We ran PBE on tetragonal Sr₂HfTiO₆ (I4/m) (remark: doubtful) and found that its electron effective mass m* is 0.82 m_e. We ran PBE+D3(BJ) on hexagonal MgZnSe₂ (P6₃mc) and found that its electron effective mass m* is 0.13 m_e. When rhombohedral Li₂TaNbO₆ (R3) is calculated with MS2 (remark: doubtful), the electron effective mass m* is 1.27 m_e. When monoclinic HfZrS₄ (P2/m) is calculated with vdW-DF-cx (remark: doubtful), the electron effective mass m* is 0.53 m_e.